Formula & Symmetry & Method & Remark & Polycrystalline P-wave velocity [km s⁻¹] & Transverse wave speed c_T in a polycrystalline solid [km s⁻¹] & θ_D from the mean sound velocity [K] \\
\hline
ScPdCoGa & F-43m & DFT (PBEsol) & not the ground state & 5.000 & 2.294 & 317.3 \\
ZnIr2S4 & Fd-3m & PET-OMAD-S (machine-learned potential) & - & 4.820 & 2.574 & 329.9 \\
GaAl2BAs4 & Amm2 & DFT (PBEsol) & - & 5.719 & 3.311 & 400.3 \\
Fe6Co4NiPt & C2/m & DFT (PBEsol) & - & 5.205 & 2.264 & 337.4 \\
NbVW2 & Fm-3m & PET-OMAD-S (machine-learned potential) & - & 4.715 & 2.105 & 284.1 \\
Ac4SeS3Te2 & Cm & DFT (PBEsol) & - & 3.462 & 1.790 & 186.6 \\
MgZnSn & F-43m & PET-OMat-S (machine-learned potential) & - & 3.409 & 1.643 & 194.8 \\
NbV2Al & I4/mmm & DFT (PBEsol) & - & 6.164 & 3.016 & 410.9 \\
Ca2Pt2Sn & Immm & DFT (PBEsol) & - & 3.945 & 2.062 & 244.8 \\
Sc2Co3Ir3B4 & Cmmm & hybrid DFT (HSE06) & doubtful: it relaxed to a cell whose proportions differ from the given one's by over 8% & 6.455 & 3.633 & 533.2 \\
FeNi5Zn2C2 & I4/mmm & DFT (PBEsol) & - & 6.511 & 3.310 & 508.6 \\
La3Y3Au4Zn2 & I4/mmm & DFT (PBEsol) & - & 3.400 & 1.642 & 190.7 \\
MgTiCuZn & F-43m & SevenNet-l3i5 (machine-learned potential) & - & 5.115 & 2.676 & 357.3 \\
ScNbAl4 & F-43m & PET-OMat-S (machine-learned potential) & - & 7.621 & 4.788 & 610.9 \\
Sn2SiGe4C & Cm & PET-MAD-S 1.6 (machine-learned potential) & - & 4.902 & 2.744 & 325.7 \\
InGa3PSbAs2 & Pmm2 & PET-MAD-S 1.6 (machine-learned potential) & - & 4.522 & 2.599 & 294.2 \\
Al3P2As & Imm2 & DFT-LDA & - & 7.090 & 3.950 & 476.0 \\
Ni5Ge & Cmmm & DFT (PBEsol) & - & 5.939 & 2.967 & 449.2 \\
TiW2RuN2 & Imm2 & DFT (PBEsol) & - & 6.007 & 3.103 & 456.5 \\
PdPtNi2 & P4/mmm & DFT (PBEsol) & - & 5.076 & 2.591 & 370.3 \\
ordered Sr0.75Ca0.25Cl2 & Pm-3m & DFT (PBEsol) & - & 4.387 & 2.162 & 241.7 \\
Ni3RhZr8 & P422 & DFT (PBEsol) & - & 4.642 & 1.796 & 231.1 \\
ScYIr4 & F-43m & PET-MAD-S 1.6 (machine-learned potential) & - & 4.418 & 2.276 & 293.4 \\
Hf2MoAu & Fm-3m & MACE-MPA-0 (machine-learned potential) & - & 4.295 & 2.217 & 280.0 \\